MoSi<sub>2</sub> (I4/mmm, No. 139), randomly distributed Mo vacancies, 12.2 per 100 lattice sites, or 37% of the Mo sites by DFT (PBEsol) (remark: many defects may have changed form on relaxing) -> shortest Mo–Mo distance 3.02 Å, closest Mo···Si contact 2.45 Å, shortest Si–Si distance 2.33 Å